NaSb (#14)
functional: r2SCAN+rVV10
shear modulus: 11 GPa
elastic modulus (E): 29 GPa

Gd2NiSb2 (P63mc)
functional: r2SCAN meta-GGA
shear modulus: 41 GPa
elastic modulus (E): 104 GPa

Heusler ScPd2Sn
functional: GGA-PBE
shear modulus: 34 GPa
elastic modulus (E): 92 GPa

Th3Os3Ir4B2 (#160)
functional: r2SCAN meta-GGA
shear modulus: 65 GPa
elastic modulus (E): 178 GPa

LaRh2Cu3 (#191)
functional: r2SCAN meta-GGA
shear modulus: 37 GPa
elastic modulus (E): 102 GPa

Zr2Ir6B (Fm-3m)
functional: r2SCAN meta-GGA
shear modulus: 154 GPa
elastic modulus (E): 392 GPa

ScAsO4 (#13)
functional: GGA-PBE
shear modulus: 81.5 GPa
elastic modulus (E): 211 GPa

RbNb2WRe3Te6 (#6)
functional: r2SCAN meta-GGA
shear modulus: 13 GPa
elastic modulus (E): 32 GPa